Relaxed structures from a DFT study of the recoil ejection of F from the surface of initially bare cubic TaN(100), then modified (N replaced by 3 F: 2.6 per nm²)

They can include metastable forms, forms that only their symmetry keeps from distorting, and reference structures, such as a clean host or a free molecule. Many lattices were held, and may come from another functional. Learned potentials proposed many of the starting structures, and made any amorphous part.

A slab (6 F, 30 N and 32 Ta atoms, net moment 3.9 μB), relaxed in r2SCAN with the first 32 atoms held:
68
Lattice="8.7743 0 0 0 8.7743 0 0 0 22.6" pbc="T T F"
N 0 0 2
Ta 2.194 0 2
N 4.387 0 2
Ta 6.581 0 2
Ta 0 2.194 2
N 2.194 2.194 2
Ta 4.387 2.194 2
N 6.581 2.194 2
N 0 4.387 2
Ta 2.194 4.387 2
N 4.387 4.387 2
Ta 6.581 4.387 2
Ta 0 6.581 2
N 2.194 6.581 2
Ta 4.387 6.581 2
N 6.581 6.581 2
Ta 0 0 4.194
N 2.194 0 4.194
Ta 4.387 0 4.194
N 6.581 0 4.194
N 0 2.194 4.194
Ta 2.194 2.194 4.194
N 4.387 2.194 4.194
Ta 6.581 2.194 4.194
Ta 0 4.387 4.194
N 2.194 4.387 4.194
Ta 4.387 4.387 4.194
N 6.581 4.387 4.194
N 0 6.581 4.194
Ta 2.194 6.581 4.194
N 4.387 6.581 4.194
Ta 6.581 6.581 4.194
N 6.649 2.064 6.436
Ta 4.477 2.324 6.375
Ta 2.141 4.32 6.357
N 4.304 4.51 6.444
N 6.665 6.45 6.435
N 2.261 6.561 6.437
Ta 4.475 6.681 6.392
Ta 6.411 8.642 6.354
N 4.279 0.115 6.486
N 2.262 2.124 6.453
N 8.687 4.401 6.462
N 8.717 8.77 6.46
Ta 0.041 2.227 6.633
Ta 6.5 4.279 6.597
Ta 0.044 6.565 6.642
Ta 2.15 8.743 6.696
N 2.377 4.378 8.421
N 6.389 8.759 8.423
Ta 6.611 2.187 8.538
Ta 6.615 6.57 8.546
Ta 2.173 2.189 8.576
N 4.384 2.19 8.565
Ta 0.056 4.393 8.569
Ta 2.184 6.583 8.563
N 4.394 6.592 8.583
Ta 8.711 8.773 8.577
Ta 4.162 0.002 8.734
Ta 4.598 4.391 8.674
N 6.784 4.377 8.939
N 1.979 0.001 9.02
F 7.77 1.407 10.043
F 1.009 5.813 10.047
F 7.771 7.343 10.046
F 1.007 2.941 10.06
F 4.408 0.062 10.622
F 4.384 4.392 10.575
